## Ti8PbO9 (R3m), far pair
BEEF-vdW results
electronic DOS in a window of about ±0.4 eV centered on the Fermi energy: 0.359 states/eV per atom

## Co2Al3 (P-3m1)
DFT-r2SCAN results
electronic DOS in a window of about ±0.4 eV centered on the Fermi energy: 0.715 states/eV per atom

## AuInSb (P3m1), neutral Au vacancy, 27-atom cell
mBEEF results
electronic DOS in a window of about ±0.4 eV centered on the Fermi energy: 0.488 states/eV per atom

## Sc4HfN4 (I4/m)
DFT (LDA) results
electronic DOS in a window of about ±0.4 eV centered on the Fermi energy: 0.327 states/eV per atom

## Ba2Ru2AsP (No. 74)
r²SCAN+SOC results
electronic DOS in a window of about ±0.4 eV centered on the Fermi energy: 0.589 states/eV per atom
alloy formation enthalpy from the P4/nmm parent compounds BaRuP and BaRuAs: 1.471 meV per atom

## Sr2Hg4In2BiSb (No. 8)
DFT-r2SCAN results
electronic DOS in a window of about ±0.4 eV centered on the Fermi energy: 0.264 states/eV per atom
alloy formation enthalpy from the C2/m parent compounds SrHg2InBi and SrHg2InSb: 0.445 meV per atom

## YZr2Ga9 (No. 123), neutral Ga monovacancy (VGa) (site 3 of 4), 24-site supercell
r²SCAN+SOC results
electronic DOS in a window of about ±0.4 eV centered on the Fermi energy: 0.337 states/eV per atom

## MgCu5 (No. 155), neutral N interstitial defect (N(i)), 24-site supercell
DFT-r2SCAN results
electronic DOS in a window of about ±0.4 eV centered on the Fermi energy: 0.295 states/eV per atom

## Hf6RhSn2 (No. 189)
DFT-r2SCAN results
electronic DOS in a window of about ±0.4 eV centered on the Fermi energy: 0.735 states/eV per atom

## Hf3C2Si (No. 194), Mo replacing Hf (MoHf) (3-fold site), 1-in-18 replacement
DFT-HSE06 results
electronic DOS in a window of about ±0.4 eV centered on the Fermi energy: 0.238 states/eV per atom

## Sr5CaZn6 (No. 65)
OFR2 results
electronic DOS in a window of about ±0.4 eV centered on the Fermi energy: 0.739 states/eV per atom

## Sr2CoWO6 (P21/c), neutral Co vacancy, 40-atom cell
DFT-r2SCAN results
remark: doubtful: the cell isn't fully relaxed
electronic DOS in a window of about ±0.4 eV centered on the Fermi energy: 0.116 states/eV per atom
spin polarization around the Fermi energy: -92.34 %
total magnetic moment per cell: 11 Bohr magnetons
highest spin moment of any atom: 3.010 Bohr magnetons

## LaIrO4 (No. 14)
BLYP results
electronic DOS in a window of about ±0.4 eV centered on the Fermi energy: 0.662 states/eV per atom

## Mo2Re2S5Te3 (No. 6)
MS-B86bl results
electronic DOS in a window of about ±0.4 eV centered on the Fermi energy: 0.412 states/eV per atom

## Pd6SnTe2 (No. 8), Ti replacing Sn (TiSn), 1-in-4 replacement
N12 results
electronic DOS in a window of about ±0.4 eV centered on the Fermi energy: 0.475 states/eV per atom

## TiAlIr2Co4 (No. 25)
DFT-r2SCAN results
electronic DOS in a window of about ±0.4 eV centered on the Fermi energy: 0.840 states/eV per atom
spin polarization around the Fermi energy: -56.61 %
highest spin moment of any atom: 1.889 Bohr magnetons